a-HfO2 with a surface OH coverage of 6.7 per nm², tris(cyclopentadienyl)lanthanum adsorbed on a full inhibitor layer of (dimethylamino)trimethylsilane (bound by SiMe3(NMe2) + H* → SiC3H9* + C2H7N; 2.5 per nm²), 1.19 nm² cell, gas at 10 Pa by transition-state theory on optB88-vdW//r2SCAN+rVV10 (remark: not checked against measurements; one patch of a glass that a learned potential made; with estimated vibrations) → log10 θeq of the intact molecule at 250 °C, neglecting reactions -1.4
W (110), bare, (tert-butylimido)tris(dimethylamido)tantalum adsorbed on a full inhibitor layer of aniline (bound by aniline → C6H6N* + ½ H2; 2.7 per nm²), less one molecule per cell,, 1.48 nm² cell, gas at 10 Pa by transition-state theory on optB88-vdW//r2SCAN+rVV10 (remark: not checked against measurements; its electronic state is in doubt; with estimated vibrations) → log10 θeq of the intact molecule at 250 °C, neglecting reactions -4.2